Calculated properties

At the LDA level, the (110) surface plane of Sc-Ag-Zn compound ScAg₂Zn (P4mm, #99) (thickness t = 9.4 Å) (remark: doubtful: it includes the strain energy of another functional's geometry) shows a surface formation energy of 1.42 J/m^2.
At the HSE level, Cu₄La₃SbO₄S₂Se₂ (I4mm, #107) shows a formation enthalpy of -1.87 eV/atom.
At the HSE level, the (110) surface plane of Mn-Ni-Sn compound MnNiSn (F4̄3m, #216) (thickness t = 10.2 Å) (remark: doubtful: it includes the strain energy of another functional's geometry) shows a surface formation energy of 1.18 J/m^2.
According to GGA-PBEsol, a niobium-for-hafnium substitution in hafnium disilicide (C2/c, #15) (1 out of 10) has a ΔE_sub of 0.61 eV.
According to AM05, Nb substituting for Si in orthorhombic PtSi (Pnma) (1 in 16) has a density of states N(E) averaged over approximately EF ± 0.4 eV of 0.308 states/eV per atom.
At the GGA-PBEsol level, the (110) surface plane of WCrB₂ (tungsten chromium boride) (I4₁md, #109) (thickness t = 4.3 Å) shows an E_vac − EF of 4.94 eV.
At the r2SCAN+rVV10 level, a (010)-oriented Cu₂ZnSiSSe₃ surface (Cm, #8) (thickness t = 15.4 Å) shows a calculated E_gap of 1.42 eV.
According to PBEsol+DMFT, CV2 (P-3m1) has a long-time d-shell moment in the paramagnet (maximum over sites) of 0.075 Bohr magnetons and a maximum instantaneous local moment of a d shell of 1.771 Bohr magnetons.
According to MS1, YInI6 (C2) has a calculated E_gap of 2.11 eV.
According to r²SCAN, CaPdAlSi₂ (calcium palladium aluminum silicide) (I4̄m2, #119) has a formation enthalpy of -0.66 eV/atom.
According to HSE, a platinum-for-copper substitution (next to 2 Cu and 4 Zn) in Ba-Cu-Zn compound Ba₂Cu₄Zn₅ (C2/m, #12) (8.33% Pt substitution) has a density of states N(E) averaged over approximately EF ± 0.4 eV of 0.394 states/eV per atom.
At the HSE level, the (001) surface plane of Rh-Al compound RhAl₈ (I4/mmm, #139) (thickness t = 7.9 Å) shows an E_vac − EF of 4.45 eV.
According to HSE, a silicon-for-phosphorus substitution in ZnSnPSb (Cc, #9) (25% Si substitution) has a calculated largest energy gap near the Fermi level of 0.460 eV and a calculated E_gap (HOMO-LUMO) of 0.000 eV.
According to TASK, a sheet of CdSbO₂F (P2₁/m, #11) (2 layers thick) has an electron affinity of 2.83 eV.
According to HSE, the (001) surface plane of Mg-Pd compound MgPd₂ (Pnma, #62) (thickness t = 12.2 Å) (remark: doubtful: it includes the strain energy of another functional's geometry) has a surface formation energy of 1.44 J/m^2.
At the r²SCAN level, a (101̄1)-oriented bcc vanadium surface (thickness t = 10.2 Å) shows an E_vac − EF of 4.88 eV. In the lab, V (Im-3m) shows a work function of 4.3 eV (bulk).
According to GGA-PBEsol, the (110) surface plane of Sc-Co-Sn compound Sc₅Co₄Sn (P4/mmm, #123) (thickness t = 8.7 Å) has a ⟨dNN⟩ of 2.596 angstrom, a film thickness t from the outermost nuclear positions of 6.708 angstrom and a smallest interatomic separation of 2.448 angstrom.
According to GGA-PBEsol, a (100) film of SrAg₂GaSi (strontium silver gallium silicide) (thickness t ≈ 9 Å (ordered-cell indices), Zn substitution at the outermost Ag sites) has a ⟨dNN⟩ of 2.622 angstrom, a vertical height h between the lowest and highest atoms of 6.807 angstrom and a distance from a substituted site to the nearest host atom in the film of 2.413 angstrom.
At the BEEF-vdW level, an indium-for-aluminum substitution in Mg-Pt-Al compound Mg₄Pt₅Al (P4/mmm, #123) (1 out of 4) shows a density of states N(E) averaged over approximately EF ± 0.4 eV of 0.251 states/eV per atom.
At the r²SCAN level, a tin-for-germanium substitution (next to 1 Al and 3 Ge) in AlGeP (P3m1, #156) (1 out of 8) shows a lattice constant a of 3.946 angstrom, a c of 9.691 angstrom, a mean distance between the dopant and its 4 nearest neighbours of 2.564 angstrom and a volume change per atom of 2.115 %.
According to HSEsol, the (001) surface plane of Hf₂CrN₃ (hafnium chromium nitride) (I4/mmm, #139) (thickness t = 13.1 Å) has a magnetic moment per atom of 0.53 μB/atom.
At the GGA-PBEsol level, the (100) surface of Ba2In3Bi2 (C2/m) (11.5 Å film) shows a calculated E_gap of 0.00 eV.
At the DD-RSH-CAM level, ScAgZrSe₄ (scandium silver zirconium selenide) (Imma, #74) shows a calculated largest energy gap near the Fermi level of 1.192 eV and a calculated E_gap (HOMO-LUMO) of 1.192 eV.
According to GAM, the (100) surface of Ta6VFe (I4/mmm) (6.7 Å film) (remark: doubtful) has a density of states N(E) averaged over approximately EF ± 0.2 eV of 1.353 states/eV per atom.
According to HSE, a boron-for-gallium substitution (site 1 of 2) in ZnGa₄GeN₆ (Cm, #8) (1 out of 12) (remark: doubtful: it includes the strain energy of another functional's geometry) has a ΔE_sub of 0.86 eV.
At the r²SCAN level, the (100) surface plane of Ti-Co-In compound Ti₂CoIn (C2/m, #12) (thickness t = 18.5 Å) shows a density of states N(E) averaged over approximately EF ± 0.2 eV of 0.799 states/eV per atom.
At the LDA level, Sr₃TaNbO₈ (strontium tantalum niobium oxide) (R3m, #160) shows a calculated E_gap of 4.24 eV.
At the SevenNet-l3i5 (machine-learned potential) level, NbWMo2Si2Ge6 (Imm2) shows a ΘD (elastic) of 408.2 K.
According to GGA-PBEsol, an iron-for-cobalt substitution in Mg-Co compound Mg₄Co (C2/c, #15) (1 out of 6) has a density of states N(E) averaged over approximately EF ± 0.4 eV of 0.581 states/eV per atom, a spin polarization around the Fermi energy of -33.49 %, a total spin magnetic moment of the cell of 6.42 Bohr magnetons and a largest atomic spin magnetic moment of 2.139 Bohr magnetons.
According to rev-vdW-DF2, Hf₆AlAs₂ (hafnium aluminum arsenide) (P6̄2m, #189) has a density of states N(E) averaged over approximately EF ± 0.2 eV of 0.282 states/eV per atom.
According to LDA, neutral magnesium on the tellurium site (4-fold site) in MgGa₂Te₄ (magnesium gallium telluride) (R3̄m, #166) (relative to the pure elements, supercell of 28 atoms) (remark: doubtful: it includes the strain energy of another functional's geometry) has an E_f of 1.69 eV.
At the r2SCAN+D3(BJ) level, a tellurium-for-bromine substitution in Cs₂SnBr₂Cl₄ (I4/mmm, #139) (1 out of 8) shows a total spin magnetic moment of the cell of 1 Bohr magnetons and a largest atomic spin magnetic moment of 0.442 Bohr magnetons.